First-principles data

PBE run on O4 Rb2 W1 [C2/m] finished: mass per unit volume = 4.60 g/cc, formation energy with respect to competing phases = -151 meV atom⁻¹, atomisation energy per atom = 5.42 eV/atom
r2SCAN+D4 run on Br1 Lu1 O1 [P4/nmm] finished: mass per unit volume = 7.59 g/cc, formation energy with respect to competing phases = 16 meV atom⁻¹
r2SCAN+U run on F5 N1 Rb2 V1 [I4/mmm] finished: mean atomic volume = 19.4 Å³ per atom
r²SCAN run on LiAgSe [Fddd] finished: formation energy from the elements = -0.77 eV/atom
r²SCAN run on Cu1 K4 O4 [P-1] finished: mean atomic volume = 17.9 Å³ per atom
HSE06 run on Cu3 Sb4 Sc3 [I-43d] finished: calculated VBM–CBM gap = 0.57 eV
r²SCAN run on Cr1 Cu1 S2 [R3m] finished: total magnetic moment per atom = 0.00 Bohr magnetons per atom
PBE run on huntite-type NdAl3(BO3)4 finished: mass per unit volume = 4.04 g/cc, formation energy with respect to competing phases = 6 meV atom⁻¹ [expt.: density 4.15 g/cm³ (huntite, from lattice constants)]